Calculated properties

When the (0001) surface plane of Dy-Mn-Sn compound DyMn₆Sn₆ in P6/mmm, #191 (top layer Sn, then 3 Mn) is calculated with r2SCAN, the vacuum work function is 4.75 eV. When the (101) surface plane of Sr₂GdO₄ (strontium gadolinium oxide) in Pbam, #55 (top layer O, then O) is calculated with r2SCAN, the vacuum work function is 4.22 eV. We ran r2SCAN+rVV10 on the (310) surface plane of Sr-Bi compound Sr₄Bi₃ in I4̄3d, #220 (top layer Sr, then Bi) and found that its vacuum work function is 3.34 eV. When the (100) surface plane of Fe-Ga-Al compound Fe₆GaAl in P4/mmm, #123 (top layer 4 Fe, then Fe₂GaAl) is calculated with r2SCAN, the vacuum work function is 4.57 eV. We ran r2SCAN on the (011̄2) surface plane of delafossite PdRhO₂ (top layer O, then PdRh) and found that its vacuum work function is 4.74 eV. When the (001) surface of Nb4WMo3 in P4/mmm (ending in Mo over Nb, Mo, Nb and Mo) is calculated with r2SCAN, the vacuum work function is 3.79 eV. We ran r2SCAN on the (001) surface plane of La-Ni-In compound LaNi₃In₆ in Pmmn, #59 (top layer La, then 2 In) and found that its vacuum work function is 2.75 eV. We ran r2SCAN on the (110) surface of V3S4 in C2/m (ending in S over V, S, V, S and V) and found that its vacuum work function is 5.11 eV. When the (001) surface plane of Nb-Ru-Pd-Sn compound Nb₂RuPdSn₂ in I4̄2d, #122 (top layer Nb₂Sn₂, then RuPd) is calculated with r2SCAN, the vacuum work function is 4.20 eV. We ran r2SCAN on the (112̄1) surface plane of Ca₆Sn₂Ge (calcium tin germanide) in P6̄2m, #189 (top layer CaGe, then Ca) and found that its vacuum work function is 2.91 eV. When the (112) surface plane of Ba-Pt-Sn compound BaPtSn₃ in I4mm, #107 (top layer Sn, then BaSn₂) is calculated with r2SCAN, the vacuum work function is 3.73 eV. We ran r2SCAN on the (001) surface plane of UPtGe (uranium platinum germanide) in Imm2, #44 (top layer half a plane of Pt, then 2 Ge) and found that its vacuum work function is 4.55 eV. We ran r2SCAN on the (100) surface plane of Pt-Cu-In compound PtCuIn₄ in P4/mmm, #123 (top layer half a plane of CuIn₂, then PtIn₂) and found that its vacuum work function is 4.18 eV. We ran r2SCAN on the (001) surface of BiPd2O4 in P-1 (ending in half a plane of Pd over BiO) and found that its vacuum work function is 4.42 eV. We ran r2SCAN on the (0001) surface plane of Y₃FeGa₃Ge₂ (yttrium iron gallium germanide) in P6̄2m, #189 (top layer Y₃Fe, then Ga₃Ge₂) and found that its vacuum work function is 3.63 eV. We ran r2SCAN on the (0001) surface plane of Sc-Zr-Al compound Sc₃ZrAl₈ in R3m, #160 (top layer 3 Al, then Zr) and found that its vacuum work function is 4.24 eV. We ran r2SCAN on the (0001) surface plane of CaZnSi (calcium zinc silicide) in P6₃/mmc, #194 (top layer ZnSi, then Ca) and found that its vacuum work function is 5.18 eV. We ran r2SCAN on the (001) surface of GdAl in Cmcm (ending in half a plane of Al over Gd2Al) and found that its vacuum work function is 3.72 eV. We ran r2SCAN on the (112̄1) surface plane of ScAgGe (scandium silver germanide) in P6̄2m, #189 (top layer AgGe, then Sc) and found that its vacuum work function is 4.10 eV. We ran r2SCAN+rVV10 on the (013) surface plane of KU₂Se₆ (potassium uranium selenide) in Immm, #71 (top layer Se, then Se and Se) and found that its vacuum work function is 5.19 eV. When the (111) surface plane of Y-Mg-Cu compound YMgCu₄ in F4̄3m, #216 (top layer 3 Cu, then Mg) is calculated with r2SCAN, the vacuum work function is 4.17 eV. When the (100) surface of HfCuSi in Pnma (ending in Hf over Hf) is calculated with r2SCAN, the vacuum work function is 3.71 eV. We ran r2SCAN on the (001) surface plane of SrIr₂Ge₂ (strontium iridium germanide) in I4/mmm, #139 (top layer half a plane of Sr, then Ge) and found that its vacuum work function is 1.66 eV. When the (100) surface plane of Zr₆CON in P4₂nm, #102 (top layer 3 Zr, then CON) is calculated with r2SCAN, the vacuum work function is 3.34 eV. We ran r2SCAN on the (101) surface plane of La₂Y₂Sn₂O (lanthanum yttrium tin oxide) in I4/mmm, #139 (top layer YO, then La) and found that its vacuum work function is 2.39 eV. When the (001) surface plane of Zn₂GeAs₃ in Cc, #9 (top layer 3 As, then Zn₂Ge) is calculated with r2SCAN, the vacuum work function is 4.88 eV. We ran r2SCAN on the (101) surface plane of Ta-W compound TaW in Imma, #74 (top layer W, then Ta) and found that its vacuum work function is 3.90 eV. We ran r2SCAN on the (001) surface plane of Ca-Pd-Ga compound Ca₄PdGa₃ in Pmm2, #25 (top layer Ca, then Ga and Pd) and found that its vacuum work function is 2.41 eV. We ran r2SCAN on the (101) surface plane of Sc₄Bi₂O (scandium bismuth oxide) in I4/mmm, #139 (top layer Bi, then Sc) and found that its vacuum work function is 3.95 eV. We ran r2SCAN on the (100) surface plane of BaMg₃Ge₂ (barium magnesium germanide) in C2/m, #12 (top layer Mg, then Ge and Ba) and found that its vacuum work function is 3.10 eV. When the (001) surface plane of SrNiGe₃ (strontium nickel germanide) in I4mm, #107 (top layer half a plane of Sr, then Ge) is calculated with r2SCAN, the vacuum work function is 2.60 eV. We ran r2SCAN on the (010) surface plane of Eu-In compound Eu₈In₃ in P1̄, #2 (top layer half a plane of Eu, then Eu₂In) and found that its vacuum work function is 2.67 eV.